DFT results

1. Y2O3 glass, one N2 molecule, at one cell's lowest site, centred 1.04 Å from the nearest atom of the undisturbed glass, closest contact N to Y 2.46 Å, at rest: r²SCAN+rVV10 (remark: a learned potential made the glass; bonds of the glass change) net AIM charge on the molecule -0.19 e, internuclear distance of the molecule's bond 1.114 angstrom, maximum atomic displacement of the glass 1.93 angstrom, strain energy stored in the glass 0.20 eV
2. a-SiC:H with 42 at.% H (modeled as Si40C44H60), one CO molecule, at one cell's bottleneck, in a ring of 9 Si and 9 C atoms, centred 1.61 Å from the nearest atom of the undisturbed glass, closest contact C to H 1.85 Å, at the transition state: r²SCAN+rVV10 (remark: the glass is a bond-switching model; for the intact gas, which may also react with the glass) net AIM charge on the molecule -0.11 e, internuclear distance of the molecule's bond 1.144 angstrom, maximum atomic displacement of the glass 1.09 angstrom, strain energy stored in the glass 0.97 eV
3. Si-rich hydrogenated amorphous silicon nitride (a-SiN:H, 13 at.% H, Si52N56H16 supercell), one triplet O2 molecule, at one cell's lowest site, centred 2.57 Å from the nearest atom of the undisturbed glass, closest contact O to H 2.53 Å, at rest: r²SCAN+rVV10 (remark: the glass is a bond-switching model; the search can miss sites where the gas takes an electron or reacts) net AIM charge on the molecule -0.07 e, on-molecule spin as a fraction of the free-molecule spin (S/S_free) 0.98, internuclear distance of the molecule's bond 1.228 angstrom, maximum atomic displacement of the glass 0.06 angstrom, strain energy stored in the glass 0.01 eV
4. As2Se3 glass, one H2O molecule, at one cell's lowest site, centred 2.62 Å from the nearest atom of the undisturbed glass, closest contact H to Se 2.44 Å, at rest: r²SCAN+rVV10 (remark: a learned potential made the glass) net AIM charge on the molecule -0.06 e, internuclear distance of the longest bond in the molecule 0.977 angstrom, maximum atomic displacement of the glass 0.37 angstrom, strain energy stored in the glass 0.09 eV